Calculated properties

The reaction GaCl3(g) + H* → GaCl2* + HCl(g) (exchange with a surface group; the two bonds swap partners) at a surface Si atom on H/Si(110) (1.25 nm² cell) was studied in r²SCAN+rVV10 (remark: other bonds change too), where its bond distance of the new Ga-Si bond in the product state equals 2.38 Å.